Q: What does r²SCAN+rVV10 give for TeOF2 [Pnna]?
A: The c-axis electron effective mass is 1.5 m0, the effective electron mass in the a direction is 2.2 m0 and the effective mass of electrons along the crystallographic b axis is 2.6 m0.

Q: What does r²SCAN+U give for Na3Sr2WO6 [C2/m]?
A: The effective electron mass in the a direction is 2.7 m0, the effective mass of electrons along the crystallographic b axis is 5.8 m0 and the me* (⊥ ab) is 5.9 m0.

Task: estimate the r²SCAN+rVV10 result for Ca4Sb3 [Pbam].
Answer: c-axis electron effective mass 0.16 m0, effective electron mass in the a direction 10 m0 and effective mass of electrons along the crystallographic b axis 12 m0

Q: What does r²SCAN+rVV10 give for Rb2KUTe4 [P2/m]?
A: The effective mass of electrons along the crystallographic b axis is 1.2 m0 and the electron m* at 3° relative to [101] is 46 m0.

Task: estimate the r²SCAN+rVV10 result for Ag3SbSe4 [Pmn21].
Answer: effective electron mass in the a direction 0.13 m0, c-axis electron effective mass 0.15 m0 and effective mass of electrons along the crystallographic b axis 0.17 m0

Q: What does r²SCAN+U+rVV10 give for KTl2TiBr6 [P-1]?
A: The effective electron mass in the a direction is 1.9 m0, the electron m* at 21° relative to the a–b plane normal is 6.4 m0 and the electron effective mass m* along a direction tilted 5° from the reciprocal axis b* is 21 m0.

Q: What does r²SCAN+rVV10 give for TaHSe2 [R3m]?
A: The me* in the ab plane is 0.66 m0 and the c-axis electron effective mass is 0.54 m0.

Q: What does r²SCAN give for LaCdAsO [P4/nmm]?
A: The me* in the ab plane is 0.55 m0 and the c-axis electron effective mass is 0.51 m0.

Task: estimate the r²SCAN result for Li2CaSnS4 [I-42m].
Answer: me* in the ab plane 0.83 m0 and c-axis electron effective mass 0.75 m0

Q: What does r²SCAN give for Li2AgPaS4 [P2/m]?
A: The effective mass of electrons along the crystallographic b axis is 5.1 m0 and the me* along [101] is 6.2 m0.

Task: estimate the r²SCAN+rVV10 result for MnN2S2 [P-1].
Answer: effective electron mass in the a direction 0.50 m0 and effective electron mass along b* 4.8 m0

Task: estimate the r²SCAN result for SrZn(AsO4)(OH) [P212121].
Answer: effective electron mass in the a direction 0.39 m0, effective mass of electrons along the crystallographic b axis 0.42 m0 and c-axis electron effective mass 0.43 m0

Q: What does r²SCAN give for Tb3ReO7 [Amm2]?
A: The c-axis electron effective mass is 13 m0, the effective mass of electrons along the crystallographic b axis is 26 m0 and the effective electron mass in the a direction is 44 m0.

Q: What does r²SCAN+U+rVV10 give for TlCaFeCl5 [C2/c]?
A: The effective mass mn* for electrons 8° away from the c axis is 19 m0.

Q: What does r²SCAN give for Sr3CdPtO6 [R-3c]?
A: The me* in the ab plane is 0.60 m0 and the c-axis electron effective mass is 0.49 m0.

Q: What does r²SCAN give for post-titanite CaGe2O5?
A: The effective mass of electrons along the crystallographic b axis is 0.32 m0, the c-axis electron effective mass is 0.33 m0 and the effective electron mass in the a direction is 0.37 m0.

Q: What does r²SCAN give for Dy3NSe3 [Pnma]?
A: The effective mass of electrons along the crystallographic b axis is 0.22 m0, the c-axis electron effective mass is 1.0 m0 and the effective electron mass in the a direction is 1.5 m0.

Q: What does r²SCAN give for Cu4Mo5O17 [P-1]?
A: The effective mass mn* for electrons 4° away from the c axis is 2.8 m0, the electron effective mass m* along a direction tilted 13° from the reciprocal axis b* is 4.3 m0 and the electron effective mass m* along a direction tilted 8° from the reciprocal axis a* is 18 m0.

Q: What does r²SCAN give for Rb7Au5O2 [Immm]?
A: The effective mass of electrons along the crystallographic b axis is 0.25 m0, the effective electron mass in the a direction is 0.56 m0 and the c-axis electron effective mass is 0.60 m0.

Task: estimate the r²SCAN+rVV10 result for KBaHI2 [P4/nmm].
Answer: me* in the ab plane 0.43 m0

Task: estimate the r²SCAN+rVV10 result for Tl2SrNpS4 [P2/m].
Answer: effective electron mass in the a direction 2.4 m0 and effective mass of electrons along the crystallographic b axis 2.6 m0

Task: estimate the r²SCAN result for TlCdF3 [R3c].
Answer: me* in the ab plane 0.66 m0 and c-axis electron effective mass 0.62 m0

Task: estimate the r²SCAN+rVV10 result for ScPS4 [P21/c].
Answer: effective mass of electrons along the crystallographic b axis 1.6 m0, effective mass mn* for electrons 3° away from the c axis 1.7 m0 and electron effective mass m* along a direction tilted 3° from the reciprocal axis a* 9.5 m0

Q: What does r²SCAN+rVV10 give for C18H16BrNO2 [P-1]?
A: The effective electron mass in the a direction is 1.7 m0 and the electron m* at 5° relative to [01−1] is 17 m0.